Computed values

* indium gallium zinc oxide (ZnInGaO₄) (space group R3m), point defect Cr_{Zn}, ordered approximant, 1e20 defects/cc, each with charge +2 and 2 unpaired e⁻, excl. free-carrier scattering, directional avg.: HSE06 (partly with r2SCAN force constants) + T-matrix and Boltzmann transport (remark: the same calculation in r2SCAN missed its lab check on dopants that give free carriers; the defect's scattering is probably a little low; leaves out scattering by the defect's spin or reorientation; the real, disordered material conducts heat much less well) lattice thermal conductivity at 300 K (free paths limited by boundaries to 20 nm) 5.08 W/(m K), lattice thermal conductivity at 300 K (free paths limited by boundaries to 100 nm) 8.70 W/(m K), lattice thermal conductivity at 300 K (free paths limited by boundaries to 1000 nm) 14.6 W/(m K)